When MgCoGeO4 [Imma] is calculated with r²SCAN, the calculated HOMO-LUMO gap is 1.426 eV.

When Ga(Ge) (site 1 of 9) in Ge3Si [P1, No. 1] (1 of 18 replaced) is calculated with GFN1-xTB (tight binding), the calculated HOMO-LUMO gap is 0.000 eV.